Simulation summary

Q: What does SevenNet-l3i5 (machine-learned potential) give for a (1 0 0)-oriented surface of CoNi₂Si₆ [I4/mmm] (5.7 Å slab)?
A: The surface energy is 1.35 J/m².

Task: estimate the LDA result for WTaS₃Se [P3m1].
Answer: density of states within about 0.4 eV of the Fermi level 0.353 states/eV per atom

Task: estimate the PET-OMat-S (machine-learned potential) result for Al₃GaPAs₃ [Pm].
Answer: formation energy -0.47 eV per atom

Task: estimate the rev-vdW-DF2 result for a (1 0 1)-oriented surface of alpha-diplatinum silicide (13.1 Å slab).
Answer: work function 5.23 eV
In experiments on Pt2Si (I4/mmm), the work function is 5.6 eV (approximate mid-value of reported values).

Q: What does r²SCAN give for the (11-20) surface of InGaZnO4 [R3m] (4.9 Å film) (remark: doubtful: the cells may differ in a second way, such as a distortion that only some of them made, so their differences needn't come from the stated change)?
A: The surface energy is 1.35 J/m².

Q: What does PBEsol+D3(BJ) give for a freestanding sheet of BiSbSeTe₂ [R3m] (1 layer thick)?
A: The calculated band gap is 0.70 eV.

Q: What does r²SCAN give for a (0 1 0)-oriented surface of GeSiO₄ [P2₁/c] (8.7 Å slab)?
A: The electron affinity is 5.03 eV.

Q: What does PBE0 give for SnSi3 [R3m]?
A: The calculated widest gap near the Fermi level is 1.198 eV and the calculated gap between filled and empty levels is 1.198 eV.

Q: What does PET-MAD-S 1.6 (machine-learned potential) give for SrPb₂Al₃Ge₃H₃ [R3]?
A: The elastic Debye temperature is 259.8 K.

Q: What does rSCAN give for Ga-site Pb in GaAlO₃ [R3c] (sublattice concentration 1/8)?
A: The net spin moment of the cell is 1 μB and the largest spin moment on one atom is 0.232 μB.

Task: estimate the PBE result for a neutral Se vacancy (site 3 of 4) in MnBi2Se4 [P-1] (28-atom cell, from the pure elements) (remark: not the ground state; doubtful: it includes the strain energy of another functional's geometry).
Answer: formation energy 1.66 eV

Task: estimate the PBE result for a neutral N vacancy in Ga2NAs [P3m1] (36-atom cell, from the pure elements).
Answer: formation energy 0.05 eV